Task: estimate the PET-MAD-S 1.6 (machine-learned potential) result for Bi3As2Se2 in P-1.
Answer: V/N 29.4 A^3/atom

Task: estimate the rev-vdW-DF2 result for monoclinic GaAl$_2$Se$_3$ in C2/m.
Answer: harmonic average of the effective mass of holes over crystal directions 0.628 m_e